- ThRuBi (F-43m): isotropic Eliashberg theory in PBEsol superconducting temperature by isotropic Eliashberg theory 15.7 K
- Zr4Ga3Ge (Pmm2, No. 25): isotropic Eliashberg theory in PBEsol superconducting temperature by isotropic Eliashberg theory 0.0 K
- silicon phosphide (Fm-3m, No. 225): isotropic Eliashberg theory in PBEsol superconducting temperature by isotropic Eliashberg theory 4.1 K
- SrAsH (Cmcm, No. 63): isotropic Eliashberg theory in PBEsol superconducting temperature by isotropic Eliashberg theory 3.8 K
- Pd2AgH2 (I4/mmm): isotropic Eliashberg theory in PBEsol superconducting temperature by isotropic Eliashberg theory 4.0 K
- Nb2ReOs (Fm-3m): isotropic Eliashberg theory in PBEsol superconducting temperature by isotropic Eliashberg theory 10.5 K
- Li3Ga4 (R3m, No. 160): isotropic Eliashberg theory in PBEsol superconducting temperature by isotropic Eliashberg theory 0.2 K
- Cr3Si-type trimolybdenum silicide: isotropic Eliashberg theory in PBEsol superconducting temperature by isotropic Eliashberg theory 0.6 K; vs experiment: superconducting temperature 1.3 K
- LiTc3Pt2 (P-6m2): isotropic Eliashberg theory in PBEsol superconducting temperature by isotropic Eliashberg theory 6.8 K
- NaPt2H6 (P4/mmm, No. 123): isotropic Eliashberg theory in r2SCAN superconducting temperature by isotropic Eliashberg theory 0.2 K
- MoH2 (P63mc): isotropic Eliashberg theory in PBEsol superconducting temperature by isotropic Eliashberg theory 0.9 K
- YTh2 (I4/mmm): isotropic Eliashberg theory in PBEsol superconducting temperature by isotropic Eliashberg theory 1.8 K